Calculated properties

When a wurtzite AlN(0001) film sandwiched between two W(110) electrodes under short-circuit boundary conditions (12 cation planes thick, bcc W strained to fit the film, abrupt single-domain model, at the interface that the polarization points toward) is calculated with r2SCAN+rVV10 (remark: not checked against measurements), the interfacial Al–W contact density (Al in the film, W in the electrode) is 26.4 per nm², the shortest Al(film)–W(electrode) distance is 2.75 Å and the ⟨d⟩ of Al(film)–W(electrode) contacts is 3.01 Å.